Simulation summary

With DFT (r2SCAN), we obtain for L12 ScAl3 (Pm-3m) (+1.6% biaxial strain in the (111) plane) a basal-plane ρλ of 13.24 10⁻¹⁶ Ω m², a c-axis resistivity scaling figure of merit (ρ_0λ) of 13.50 10⁻¹⁶ Ω m², a ΔE vs. the undeformed cell of 5.672 meV/atom and a half-trace of the in-plane stress tensor (compression negative) of 3.289 GPa. Calculations on NbRh (P4/mmm) with DFT (PBE) yield a basal-plane ρλ of 5.678 10⁻¹⁶ Ω m² and a c-axis resistivity scaling figure of merit (ρ_0λ) of 5.540 10⁻¹⁶ Ω m². Calculations on B2 RhAl (Pm-3m) (-0.5% [111] uniaxial strain) with DFT (r2SCAN) yield a basal-plane ρλ of 17.16 10⁻¹⁶ Ω m², a c-axis resistivity scaling figure of merit (ρ_0λ) of 17.54 10⁻¹⁶ Ω m², a ΔE vs. the undeformed cell of 0.326 meV/atom and a σ_uniaxial (tensile > 0) of -1.586 GPa. With DFT (PBEsol), we obtain for TiNb2CN2 (P-6m2) a basal-plane ρλ of 8.198 10⁻¹⁶ Ω m², a c-axis resistivity scaling figure of merit (ρ_0λ) of 12.43 10⁻¹⁶ Ω m², a ν_VRH of 0.263, a polycrystalline P-wave velocity of 8.504 km s⁻¹, a polycrystalline transverse sound velocity of 4.825 km s⁻¹ and a Debye temperature from elastic constants of 729.3 K.